Calculated properties

DFT (r2SCAN) predicts that CuNi7 [Fm-3m, no. 225] (constrained to the Pd7Cu lattice) has a lowest optical phonon frequency at Γ (imaginary shown as negative) of 61.21 cm-1.